Computed values

crystal  case  functional  remark  desorption rate constant at 200 °C, log10(k/s⁻¹)  desorption rate constant at 300 °C, log10(k/s⁻¹)  desorption rate constant at 400 °C, log10(k/s⁻¹)
HF adsorbed on Si-terminated TiSi2(111) (Strukturbericht C54)  -  detailed balance with unit sticking on rev-vdW-DF2  this method missed its lab check on binding energies  11.9  12.1  12.3
adsorbed MoOI4 on Mo(321)  -  detailed balance with unit sticking on RPBE//rev-vdW-DF2  the same calculation in rev-vdW-DF2 missed its lab check on binding energies; some starts fell apart, so it may be short-lived  -43.0  -32.4  -24.9
RuCp2 adsorbed on Ru(0001)  -  detailed balance with unit sticking on optB88-vdW//rev-vdW-DF2  the same calculation in rev-vdW-DF2 missed its lab check on binding energies  4.7  6.6  7.9
adsorbed AlHCl2 on Rh(111)  -  detailed balance with unit sticking on optB88-vdW//rev-vdW-DF2  the same calculation in rev-vdW-DF2 missed its lab check on binding energies  -12.6  -7.6  -4.1
SiH3OC(CH3)(CHC(CH3)(O)) adsorbate on the Si-terminated (111) surface of NiSi2  -  detailed balance with unit sticking on optB88-vdW//rev-vdW-DF2  the same calculation in rev-vdW-DF2 missed its lab check on binding energies; a lower, chelated state may have been missed  -1.0  2.5  4.9
NHNH adsorbed on Ni(111)  -  detailed balance with unit sticking on r2SCAN+rVV10//rev-vdW-DF2  the same calculation in rev-vdW-DF2 missed its lab check on binding energies  -6.2  -2.1  0.7
MoOBr3(ads) on the mixed Mo–Si termination of tetragonal MoSi2(110)  -  detailed balance with unit sticking on rev-vdW-DF2  this method missed its lab check on binding energies  -32.7  -23.7  -17.3
C2H4 adsorbed on Al-terminated θ-CuAl2(001)  -  detailed balance with unit sticking on rev-vdW-DF2  this method missed its lab check on binding energies  4.5  6.6  8.1
SiI2 on Ni-terminated δ-Ni2Si(100), indexed with b < a < c  -  detailed balance with unit sticking on optB88-vdW//rev-vdW-DF2  the same calculation in rev-vdW-DF2 missed its lab check on binding energies; a bond is so stretched that an adsorbate may be little more than its pieces  -19.1  -12.8  -8.4
EtCpH adsorbed on Si-terminated CoSi2(111)  EtCpH: 1-ethylcyclopentadiene  detailed balance with unit sticking on r2SCAN+rVV10//rev-vdW-DF2  the same calculation in rev-vdW-DF2 missed its lab check on binding energies  4.3  6.9  8.7
MoF5 adsorbed on the (110) facet of Mo3Si with Si as the terminating layer  -  detailed balance with unit sticking on RPBE//rev-vdW-DF2  the same calculation in rev-vdW-DF2 missed its lab check on binding energies; some starts fell apart, so it may be short-lived  4.3  6.9  8.6
BH3 adsorbed on Ir(111)  -  detailed balance with unit sticking on optB88-vdW//rev-vdW-DF2  the same calculation in rev-vdW-DF2 missed its lab check on binding energies  -10.1  -5.4  -2.2
Al(C2H5)F2 adsorbed on Al-terminated Al3Ta(110)  -  detailed balance with unit sticking on rev-vdW-DF2  this method missed its lab check on binding energies  -4.3  -0.4  2.3
SiCl2 adsorbed on Sc/Si-terminated ScSi(010) (axes c < a < b)  -  detailed balance with unit sticking on optB88-vdW//rev-vdW-DF2  the same calculation in rev-vdW-DF2 missed its lab check on binding energies  -17.5  -11.6  -7.5
MoOBr4 adsorbed on the Mo/N-terminated (001) surface of β-Mo2N  -  detailed balance with unit sticking on optB88-vdW//rev-vdW-DF2  the same calculation in rev-vdW-DF2 missed its lab check on binding energies  -49.9  -38.1  -29.8
atomic Cl on the mixed Al/Co-terminated CoAl(110) surface  -  detailed balance with unit sticking on r2SCAN+rVV10//rev-vdW-DF2  the same calculation in rev-vdW-DF2 missed its lab check on binding energies; the slab's lower magnetic state isn't used  -27.6  -20.3  -15.1
cyclo[CH(CH2CH3)CH2CH2CH2CH2] adsorbed on Ru/Si-terminated CsCl-type RuSi(110)  -  detailed balance with unit sticking on rev-vdW-DF2  this method missed its lab check on binding energies  9.3  10.7  11.7
CH4 on Al/Sc-terminated Al3Sc(111)  -  detailed balance with unit sticking on rev-vdW-DF2  this method missed its lab check on binding energies  11.5  11.7  11.8
AlF adsorbed on Al/Ni-terminated NiAl(110)  -  detailed balance with unit sticking on optB88-vdW//rev-vdW-DF2  the same calculation in rev-vdW-DF2 missed its lab check on binding energies  -5.8  -2.1  0.5
TiI4 adsorbed on Si-terminated TiSi(210) (axes b < c < a)  -  detailed balance with unit sticking on optB88-vdW//rev-vdW-DF2  the same calculation in rev-vdW-DF2 missed its lab check on binding energies  -13.9  -8.4  -4.6
HF adsorbed on Al-terminated γ-TiAl(110)  -  detailed balance with unit sticking on rev-vdW-DF2  this method missed its lab check on binding energies; some starts fell apart, so it may be short-lived  11.1  11.4  11.7
adsorbed SiH4 on W(110)  -  detailed balance with unit sticking on rev-vdW-DF2  this method missed its lab check on binding energies  -12.5  -7.5  -4.1
atomic F adsorbed on Si-terminated MnP-type RhSi(011) (axes b < a < c)  -  detailed balance with unit sticking on rev-vdW-DF2  this method missed its lab check on binding energies  -43.3  -33.2  -26.2
Si-terminated PtSi(011) slab (axes b < a < c) carrying adsorbed CH3CCH  -  detailed balance with unit sticking on r2SCAN+rVV10//rev-vdW-DF2  the same calculation in rev-vdW-DF2 missed its lab check on binding energies  -9.0  -4.5  -1.3
Al(Me-amd)(C2H5)2 adsorbed on Al-terminated RuAl(100)  Me-amd: N,N'-dimethylacetamidinate  detailed balance with unit sticking on r2SCAN+rVV10//rev-vdW-DF2  the same calculation in rev-vdW-DF2 missed its lab check on binding energies  0.4  4.2  6.8
TiBr3 on N/Ti-terminated TiN(100)  -  detailed balance with unit sticking on rev-vdW-DF2  this method missed its lab check on binding energies  -17.0  -10.9  -6.7
Al(Me-amd)(CH3)2 adsorbed on Co(0001)  Me-amd: N,N'-dimethylacetamidinate  detailed balance with unit sticking on optB88-vdW//rev-vdW-DF2  the same calculation in rev-vdW-DF2 missed its lab check on binding energies  3.0  6.1  8.3
HI on Co/Si-terminated CoSi(100)  -  detailed balance with unit sticking on rev-vdW-DF2  this method missed its lab check on binding energies  7.2  8.4  9.3
CH4 on Ni/Si-terminated NiSi(111)  -  detailed balance with unit sticking on rev-vdW-DF2  this method missed its lab check on binding energies  11.2  11.3  11.3
CH2CNH adsorbed on Si-terminated TaSi2(10-12)  -  detailed balance with unit sticking on rev-vdW-DF2  this method missed its lab check on binding energies  -6.8  -2.4  0.7